Simulation summary

* CO2-III [Cmce], at 6 GPa: rVV10 electron effective mass 1.20 electron masses
* HfLi2K2S4 [C2/m], +3.38% shear strain between [010] and [001]: DFT-r2SCAN (remark: doubtful) electron effective mass 0.55 electron masses
* SeS [P1]: r2SCAN+D3(BJ) (remark: doubtful: it relaxed to a cell whose proportions differ from the given one's by over 8%) electron effective mass 0.95 electron masses
* SnCdO3 [R32]: PBEsol+D3(BJ) (remark: doubtful: the gap is so narrow that the bands may be inverted) electron effective mass 0.13 electron masses
* Sr4PBiS [I4mm]: DFT-HSE06 electron effective mass 0.13 electron masses
* Cs2Na2HfTe4 [C222]: MN15-L (remark: doubtful) electron effective mass 1.31 electron masses
* La2MoO6 [Ccce]: DFT-r2SCAN (remark: doubtful) electron effective mass 2.64 electron masses
* ZnMg2BN3 [P63/mmc]: MN12-L electron effective mass 0.20 electron masses
* GdAgS2 [I41md]: LDA+U electron effective mass 0.22 electron masses
* W2ZnMgO8 [P2]: DFT (LDA) electron effective mass 1.61 electron masses
* Hg6Pb2Se4Te3S [Fmm2]: DFT-r2SCAN electron effective mass 0.21 electron masses
* BeSe [P-3m1], on the lattice of BeS: DFT (LDA) electron effective mass 0.49 electron masses
* C5H9NSe3S [P1]: HSE06+D3 electron effective mass 1.75 electron masses
* HfCa3Sr3O8 [C2/m]: DFT-PBEsol electron effective mass 0.67 electron masses
* C6H18Cl4P2Si [P21/c], at 1 GPa: PBEsol+D3 (remark: doubtful) electron effective mass 1.96 electron masses
* Al4In2As5Sb [P3m1], +1% biaxial strain in the (0001) plane, other dimensions held: DFT-r2SCAN electron effective mass 0.10 electron masses
* Zn4PbS3Se2 [R3m]: vdW-DF-cx electron effective mass 1.00 electron masses
* PAuF6 [Fm-3m]: DFT-r2SCAN electron effective mass 0.70 electron masses
* B2 CaO, at 4 GPa: DFT-HSE06 electron effective mass 0.58 electron masses; vs experimental value: CaO (phase not stated) at ambient pressure: electron mass = 0.5 m_e (700 K, Hall mobility)
* BI3 [P63/m], at 2 GPa: r2SCAN+D3(BJ) electron effective mass 1.06 electron masses
* C6H6Br2N2O [P-1]: N12 (remark: doubtful) electron effective mass 5.89 electron masses
* Al2SSe2 [I41md], at 4 GPa: DFT-HSE06 electron effective mass 0.36 electron masses
* LaPS [Pnma], +3% uniaxial strain along [100], other dimensions held: DFT-r2SCAN electron effective mass 0.36 electron masses
* ZnBaGe2O6 [R-3]: mBJ electron effective mass 0.50 electron masses
* InCs2Cl5 [P4/mmm], +0.5% uniaxial strain along [100]: DFT-PBEsol electron effective mass 0.62 electron masses
* TlCs2Cl5 [I4mm], -0.75% uniaxial strain along [110]: WC electron effective mass 0.72 electron masses
* C5H13O3P [P21/c], at 1 GPa: r2SCAN+rVV10 electron effective mass 0.65 electron masses
* C4H4Cl2 [P-1]: MS-PBEl electron effective mass 1.47 electron masses
* C8H7BrO2 [P-1], at 4 GPa: r2SCAN+D3(BJ) electron effective mass 5.61 electron masses
* InKC2O6 [R-3]: DFT-HSE06 (remark: doubtful) electron effective mass 0.89 electron masses
* HfAg3NaTe4 [P-43m], +0.8% uniaxial strain along [001]: DFT (LDA) electron effective mass 0.41 electron masses
* MgB2SiN4 [I-42m]: DFT-HSE06 electron effective mass 0.41 electron masses